Calculated properties

DFT (PBEsol) run on Al-doped rutile TiO₂ with 4 Al replacing Ti and 2 O vacancies per 8 formula units, lowest-energy configuration found, relaxed to zero stress, space group P1, ideal rutile axes with a ≤ b, single domain at 0 K and constant strain (remark: the same calculation in r2SCAN+rVV10 missed its lab check; the rutile cell is probably only metastable; undoped rutile TiO2 comes out much too soft) finished: mean static permittivity = 24.5, static permittivity along a = 26.4, static permittivity along b = 27.4, static permittivity along c = 19.5
DFT-LDA run on monoclinic (P21/c) HfO2 with Ca on 3.12% of the cation sites and compensating vacancies on 1.56% of the O sites, clamped to the polar phase's (111) plane at 0% biaxial strain, in its own lowest orientation, one quasi-random Hf31CaO63 cell (remark: not checked against measurements; the monoclinic phase is strongly distorted) finished: mean static permittivity (at fixed strain) = 23.5, static permittivity normal to the film (at fixed strain, with its long axis at about 55° to the film's normal, its twofold axis at about 55° to the film's normal and the normal within its acute angle) = 20.0, mean optical permittivity = 4.90, lowest principal static permittivity (at fixed strain) = 15.5, middle principal static permittivity (at fixed strain) = 21.4, highest principal static permittivity (at fixed strain) = 33.7